{"compound": "GaAlNi4Hf4Sb2", "space_group": "I-4, no. 82", "method": "PBEsol+U", "remark": "doubtful: it includes the strain energy of another functional's geometry", "energy of mixing from Hf2Ni2AlSb and Hf2Ni2GaSb in the I-42d structure [meV/atom]": 0.404}